copper(111) in contact with shcherbinaite-type vanadium pentoxide (001) was studied in r2SCAN+rVV10 with HSE06 band edges, where its electron injection barrier equals 0.469 eV.
Within r2SCAN+rVV10, a hexagonal tungsten mononitride (10-10)/rhombohedral cadmium cyanamide (11-20) stack, fit 3 (remark: this method failed a lab check: work of separation) is found to have a work of separation per unit area of 0.847 J/m^2.
Pnma LaYO3(100) on F-43m ScNiSb(110), fit 2 was studied in r2SCAN+rVV10 with HSE06 band edges, where its valence band step from ScNiSb to LaYO3 equals -3.56 eV and its conduction band step from ScNiSb to LaYO3 equals 2.43 eV.
P4/nmm PrOI(001) on Fd-3m Ge(100), fit 3 was studied in r2SCAN+rVV10 with HSE06 band edges (remark: 4f levels left out), where its valence band step from Ge to PrOI equals -2.54 eV and its conduction band step from Ge to PrOI equals 1.11 eV.
Within r2SCAN+rVV10 with HSE06 band edges, a monoclinic Cu6Sn5(001) contact on tetragonal hafnium oxide (001) (remark: this method failed a lab check: a barrier's change between two metals on one substrate) is found to have an electron injection barrier of 1.32 eV and a hole injection barrier of 4.99 eV.
a cubic neodymium monoselenide (100)/rhombohedral SrNiF6(11-20) stack was studied in r2SCAN+rVV10, where its shortest nearest-neighbor distance across the interface equals 2.22 angstrom and its dipole-induced potential shift at the interface equals -5.01 eV.
MoTe2 on ZrSeS was studied in r2SCAN+rVV10 with HSE06 band edges, where its conduction band step from ZrSeS to MoTe2 equals 1.02 eV.
a cubic zinc telluride (110)/cubic copper tantalum sulfide (110) stack was studied in r2SCAN+rVV10, where its work of separation per unit area equals 0.567 J/m^2, its shortest nearest-neighbor distance across the interface equals 2.34 angstrom and its dipole-induced potential shift at the interface equals -0.686 eV.
rhombohedral MnFe3Si4 (#146) was studied in r²SCAN, where its bulk modulus B0 equals 210 GPa.
Within r2SCAN+rVV10, P63/mmc Zr2N2S(0001) on Imma Zn2SnO4(101) [spinel (111)] is found to have a work of separation per unit area of 1.50 J/m^2, a shortest nearest-neighbor distance across the interface of 1.87 angstrom and a dipole-induced potential shift at the interface of 1.57 eV.
Within r2SCAN+rVV10, P42/mnm MoO2(101) on R-3m Sb(0001) is found to have a work of separation per unit area of 0.729 J/m^2 and a shortest nearest-neighbor distance across the interface of 2.68 angstrom.
cubic bismuth stannate (110) with a cubic lithium chloride (100) overlayer was studied in r2SCAN+rVV10 with HSE06 band edges, where its valence band step from Bi2Sn2O7 to LiCl equals -0.474 eV and its conduction band step from Bi2Sn2O7 to LiCl equals 3.91 eV.
hexagonal Hf2Ti (#194) was studied in r²SCAN, where its total magnetic moment per atom equals 0.00 Bohr magnetons per atom.
Within r2SCAN+rVV10, bilayer LiSbO2 (remark: this method failed a lab check: normal stiffness) is found to have a normal interface stiffness (Knn) of 48.0 GPa/nm.
Within r2SCAN+rVV10 with HSE06 band edges, Pbcn Mo2C(010) on R-3c Al2O3(01-12) (remark: this method failed a lab check: a barrier's change between two metals on one substrate) is found to have an electron injection barrier of 3.95 eV and a hole injection barrier of 4.24 eV.
Within r2SCAN+rVV10, Fm-3m Cu(111) on R-3m TlErS2(0001) is found to have a shortest nearest-neighbor distance across the interface of 2.65 angstrom and a dipole-induced potential shift at the interface of 1.21 eV.
Within r2SCAN+rVV10, P-4m2 Si3Ge(112) [diamond structure (110)] on Pna21 ZnGeN2(010) is found to have a work of separation per unit area of 2.69 J/m^2, a shortest nearest-neighbor distance across the interface of 1.75 angstrom and a dipole-induced potential shift at the interface of 0.226 eV.
Within r2SCAN+rVV10, a cubic silver iodide (110)/cubic cadmium telluride (110) stack is found to have a work of separation per unit area of 0.553 J/m^2, a shortest nearest-neighbor distance across the interface of 2.72 angstrom and a dipole-induced potential shift at the interface of 0.391 eV.
a hexagonal niobium diselenide (0001)/monoclinic arsenic telluride (100) stack was studied in r2SCAN+rVV10, where its shortest nearest-neighbor distance across the interface equals 3.32 angstrom and its dipole-induced potential shift at the interface equals 0.907 eV.
Within r2SCAN+rVV10 with HSE06 band edges, tetragonal copper indium diselenide (110) with an orthorhombic germanium monosulfide (100) overlayer is found to have a valence band step from CuInSe2 to GeS of -0.0630 eV and a conduction band step from CuInSe2 to GeS of 0.884 eV.
monolayer HfSe2 on Os(10-10) was studied in r2SCAN+rVV10 with HSE06 band edges (remark: this method failed a lab check: a barrier's change between two contacts, against spectra), where its electron injection barrier equals 0.340 eV and its hole injection barrier equals 0.796 eV.
Within r2SCAN+rVV10 with HSE06 band edges, monoclinic gallium oxide (100) with a titanium dioxide (100) (P42/mnm) overlayer is found to have a valence band step from Ga2O3 to TiO2 of 0.264 eV and a conduction band step from Ga2O3 to TiO2 of -0.529 eV.
Within r2SCAN+rVV10 with HSE06 band edges, a cubic HfIr3(110) contact on tetragonal PZT 50/50 (110) [perovskite (100)] (remark: this method failed a lab check: a barrier's change between two metals on one substrate) is found to have a hole injection barrier of 2.21 eV.
Pm-3m CoAl(110) on Ia-3 La2O3(110) was studied in r2SCAN+rVV10, where its shortest nearest-neighbor distance across the interface equals 1.85 angstrom and its dipole-induced potential shift at the interface equals 3.14 eV.
cubic indium phosphide (110) with a rhombohedral KSmS2(10-14) overlayer was studied in r2SCAN+rVV10 with HSE06 band edges (remark: 4f levels left out), where its valence band step from InP to KSmS2 equals -1.23 eV and its conduction band step from InP to KSmS2 equals 0.476 eV.
a hexagonal aluminum nitride (10-10)/monoclinic gadolinium niobate (110) stack, fit 2 was studied in r2SCAN+rVV10, where its work of separation per unit area equals 1.96 J/m^2, its shortest nearest-neighbor distance across the interface equals 1.77 angstrom and its dipole-induced potential shift at the interface equals 1.92 eV.
monolayer WS2 on Ru(10-11) was studied in r2SCAN+rVV10, where its ideal work of separation (unrelaxed) equals 1.52 J/m^2, its equilibrium interlayer distance deq equals 2.13 angstrom, its WF of the contact equals 5.06 eV and its vacuum level shift on adding the 2D layer equals -0.424 eV.
Within r2SCAN+rVV10, a cubic cobalt chromite (100)/tetragonal thulium oxyiodide (001) stack is found to have a work of separation per unit area of 0.251 J/m^2, a shortest nearest-neighbor distance across the interface of 3.26 angstrom and a dipole-induced potential shift at the interface of 0.571 eV.
Within r2SCAN+rVV10, a rhombohedral PdCoO2(0001)/cubic hafnium dodecaboride (110) stack is found to have a work of separation per unit area of 5.19 J/m^2, a shortest nearest-neighbor distance across the interface of 2.03 angstrom and a junction contact potential of 0.0146 eV.
Within HSE06+SOC, the InAsP (50% P)/In0.1875Al0.8125As0.8125P0.1875 heterojunction on InP(001) is found to have a conduction band step from InAs0.5P0.5 to In0.1875Al0.8125As0.8125P0.1875 of 0.634 eV, a valence band step from In0.1875Al0.8125As0.8125P0.1875 to InAs0.5P0.5 of 0.225 eV, a theoretical energy gap of InAs0.5P0.5 of 0.834 eV and a theoretical energy gap of In0.1875Al0.8125As0.8125P0.1875 of 1.69 eV.
Within r2SCAN+rVV10 with HSE06 band edges, tetragonal cadmium silicon arsenide (101) with a cubic TiPtGe(100) overlayer, fit 2 is found to have a valence band step from CdSiAs2 to TiPtGe of 0.235 eV and a conduction band step from CdSiAs2 to TiPtGe of 0.285 eV.
Within r2SCAN+rVV10 with HSE06 band edges, C2/m SrBi2O4(100) on Fd-3m Si(110) is found to have a valence band step from Si to SrBi2O4 of -1.63 eV and a conduction band step from Si to SrBi2O4 of 0.787 eV.